| crystal | symmetry | system | experiment | functional | remark | B_0 [GPa] |
|---|---|---|---|---|---|---|
| Mg3Sc | Pm-3m | on the lattice of ScIn3 | - | AM05 | - | 49 |
| SnPbCs2Br6 | P4/m | - | - | PET-OMat-S+D3(BJ) (machine-learned potential) | - | 21 |
| Cd4S3Te | P3m1 | - | - | PBEsol | - | 54 |
| BiCs3 | Fm-3m | at 2 GPa | - | PBE+D3(BJ) | - | 19 |
| ZnSe | P4/nmm | - | ZnSe (zincblende, F-43m): bulk modulus 62 GPa (ultrasonic) | PET-OMat-S+D3(BJ) (machine-learned potential) | - | 29 |
| InScY2N4 | R-3m | - | - | PBE | - | 167 |
| Cd3Nb2Sb4 | P-43m | - | - | MACE-MPA-0 (machine-learned potential) | - | 57 |
| Ge4S7Se | R3m | - | - | PET-MAD-S 1.6 (machine-learned potential) | - | 58 |
| CsCl-type PtSc | - | - | - | SevenNet-0 (machine-learned potential) | - | 132 |
| SnPbBr4 | R-3m | - | - | r2SCAN+rVV10 | - | 17 |
| Pb3GeSn2 | Imm2 | - | - | SevenNet-0 (machine-learned potential) | doubtful: it relaxed to a cell whose proportions differ from the given one's by over 8% | 30 |
| In3ScO6 | R3 | - | - | SevenNet-0 (machine-learned potential) | - | 156 |
| VBO3 | R-3c | on the lattice of AlBO3 | - | MACE-MPA-0 (machine-learned potential) | - | 341 |
| Al2InAs3 | P3m1 | - | - | PBE | - | 61 |
| face-centered cubic Al | - | - | bulk modulus 70 GPa (typical value) | PBE+D3(BJ) | - | 88 |
| CsCl-type CsBr | - | - | bulk modulus 15.93 GPa (cesium chloride, single crystal, from stiffness constants) | r2SCAN | - | 16 |